Simulation summary

compound, case, theory, remark, net Bader charge on the adsorbate [e], vacuum level shift on adsorption [eV]
HBr adsorbed at the bare (110) facet of GaSb, "adsorbed as the whole molecule, 0.63 per square nanometre", r2SCAN+rVV10, "at best metastable, as a reacted form is lower in r2SCAN+rVV10", 0.02, -0.22